| formula | symmetry | case | functional | ΔE_f [eV/atom] | measured |
|---|---|---|---|---|---|
| Bi₄As₂S₃ | P3̄m1, #164 | - | r2SCAN+rVV10 | -0.23 | - |
| Cu₁₅O₂₀As₂ | P1̄, #2 | - | r2SCAN meta-GGA | -0.85 | - |
| Be₂₁Fe₄B₃ | R3̄m, #166 | - | r2SCAN meta-GGA | -0.09 | - |
| GaCuGe₂As₄ | I4̄, #82 | - | r2SCAN meta-GGA | -0.17 | - |
| Zn₂HgO₃ | Pc, #7 | - | r2SCAN+rVV10 | -1.24 | - |
| WGaSi | Cmce | - | r2SCAN meta-GGA | -0.01 | - |
| AlHTe | P2₁/c, #14 | - | r2SCAN+rVV10 | -0.32 | - |
| CrXeF6 | P21/c | - | r2SCAN+rVV10 | -1.97 | - |
| Y2MoN3 | Cmcm | - | r2SCAN meta-GGA | -1.29 | - |
| Ba₃O₄ | C2/m, #12 | - | r2SCAN meta-GGA | -2.47 | - |
| ScAuSn4 | R3m | - | GGA-PBEsol | -0.33 | - |
| Fe₁₈Zn₅O₃₂ | I4̄, #82 | - | r2SCAN+U | -1.67 | - |
| W3SiN5 | P-6m2 | - | r2SCAN meta-GGA | -0.42 | - |
| ZrGe2N4 | R-3m | - | r2SCAN meta-GGA | -0.61 | - |
| In₄Si | P4̄3m, #215 | - | r2SCAN meta-GGA | 0.25 | - |
| BiAlK | C2/c, #15 | - | r2SCAN meta-GGA | -0.29 | - |
| GaPdAg₃O₄ | P1̄, #2 | - | r2SCAN meta-GGA | -0.82 | - |
| W₄HfO₁₂ | P1̄, #2 | - | HSE06 hybrid DFT | -2.18 | - |
| Cr2WSe5 | P3m1 | - | r2SCAN+rVV10 | -0.67 | - |
| AuGeNbO₅ | Pca2₁, #29 | - | r2SCAN+rVV10 | -1.93 | - |
| Cr₈B | Cmcm, #63 | - | r2SCAN meta-GGA | -0.07 | - |
| Mg₅La₃Ca | P4/nmm, #129 | - | r2SCAN meta-GGA | -0.12 | - |
| AlZnN | Cc, #9 | - | r2SCAN meta-GGA | -1.01 | - |
| Th₃La₂ | Immm, #71 | - | r2SCAN+rVV10 | 0.02 | - |
| thallium antimonide | F4̄3m, #216 | - | r2SCAN+rVV10 | 0.13 | - |
| Zr₃Cr₄Se₁₂ | P3, #143 | - | r2SCAN+rVV10 | -1.16 | - |
| Pt₅NiCo₃ | I4mm, #107 | - | r2SCAN meta-GGA | -0.14 | - |
| MoTi₄C₂N₃ | P6₃/mmc, #194 | - | r2SCAN meta-GGA | -1.40 | - |
| SnSrO₂ | C2/c, #15 | - | r2SCAN meta-GGA | -2.17 | - |
| SrW5Si3 | Pmma | no spin | r2SCAN meta-GGA | -0.17 | - |
| ordered RhSb₀.₇₅As₀.₂₅ | Pm, #6 | - | r2SCAN meta-GGA | -0.50 | - |
| diiron trioxide | Cmc2₁, #36 | - | r2SCAN+U | -1.56 | Fe2O3 (trigonal, R-3c): formation enthalpy = -822.2 kJ/mol (293 K) |